DFT results

Crystal	Space group	Theory	Remark	Result
strontium aluminosilicate	#147	GGA-PBEsol	without LO-TO splitting	highest-frequency Γ mode without LO–TO splitting 1160 1/cm
BaV2F6	P-31m	r²SCAN+D3(BJ)-ATM	not the ground state	effective mass of electrons 0.55 m₀